Within TM, cubic Nb1 Rh7 in Fm-3m, no. 225 is found to have a computed bandgap energy of 0.0 eV.
Within r²SCAN-L, orthorhombic Al1 B3 N2 P2 in Pmm2, no. 25 is found to have a computed bandgap energy of 0.0 eV.